Task: estimate the HSE06 ΔSCF on r2SCAN+rVV10 geometries result for a surface Y atom (bonded to 5 O, and to O of the adsorbate; 1.0 Å below the adsorbate-free surface's top heavy atom) beside intact adsorbed MoO2Cl2 on (111)-oriented bixbyite Y2O3 with a bare surface (0.52 nm⁻² coverage) (remark: its lab check passed, but had no case like this; partly dissociated, with a bond stretched by over 18%; its calibration, in a metal, may not carry over; at best metastable, as a reacted form is lower; less sure for a transition metal in a compound).
Answer: binding energy E_b of the yttrium 3d5/2 level with respect to the vacuum level of the surface without adsorbates (calibrated to one measured line) 161.38 eV